DFT results

Mo, Hf on a lattice site, 1-in-32 replacement by DFT-PBE -> substitution energy -0.43 eV
Mg<sub>3</sub>ZnO<sub>4</sub> in P4/mmm, substitutional Ga on the Zn site, 1-in-4 replacement by MACE-MPA-0+D3(BJ) (machine-learned potential) -> substitution energy 1.02 eV
Hf3ZrC4 in Pmmm, V substituting for Zr, 1 in 4 by r²SCAN+SOC (remark: doubtful: it includes the strain energy of another functional's geometry) -> substitution energy 1.89 eV
Sc<sub>4</sub>AlN<sub>5</sub> in R-3m, substitutional O on the N site (site 3 of 3), 1-in-20 replacement by SevenNet-0 (machine-learned potential) -> substitution energy -3.07 eV
α-quartz GeO<sub>2</sub>, substitutional F on the O site, 1-in-18 replacement by DFT-PBEsol (remark: doubtful) -> substitution energy 1.29 eV
BaSrBi<sub>6</sub> in P4/mmm, substitutional Lu on the Ba site, 1-in-4 replacement by PET-MAD-S 1.6 (machine-learned potential) -> substitution energy 1.16 eV
Zr<sub>2</sub>CN in Pmmm, substitutional O on the N site, biaxially strained by +3% in the (100) plane ({110} in cubic notation), substituted fraction 1/8 by DFT-PBEsol -> substitution energy -1.76 eV
InGaAl2O6 in R3, Sc substituting for Ga, 1 in 4 by PET-OMat-S (machine-learned potential) -> substitution energy -3.96 eV
GeBi<sub>2</sub>Sb<sub>2</sub>Te<sub>7</sub> in P3m1, substitutional Sn on the Sb site (site 1 of 2), 1-in-6 replacement by DFT (LDA) (remark: doubtful: it includes the strain energy of another functional's geometry) -> substitution energy -0.10 eV
SiC in I-4m2, B substituting for C, under +1% of biaxial strain in the (001) plane, 1 in 16 by SevenNet-0 (machine-learned potential) -> substitution energy 1.52 eV
bcc In, Zn on a lattice site, 1-in-32 replacement by DFT-PBE -> substitution energy 0.17 eV
HfNi2Si2 in I4/mmm, Pt substituting for Ni, 1 in 10 by PW91 (remark: doubtful: it includes the strain energy of another functional's geometry) -> substitution energy 0.03 eV
Ge4Se3S, As substituting for S in a sheet, 1 in 4 by DFT-PBE -> substitution energy 1.47 eV
TiMoS<sub>2</sub>Te<sub>2</sub> in P-6m2, substitutional Sb on the Te site, 1-in-8 replacement by PBE+D3(BJ) -> substitution energy 0.88 eV
YSc<sub>2</sub>InN<sub>4</sub> in I-4m2, substitutional Ca on the Y site, 1-in-4 replacement by DFT (r2SCAN) (remark: doubtful: it includes the strain energy of another functional's geometry) -> substitution energy 2.84 eV
LuCu5 in F-43m, Zn substituting for Cu (6-fold site), 1 in 20 by PET-OMAD-S (machine-learned potential) -> substitution energy -0.29 eV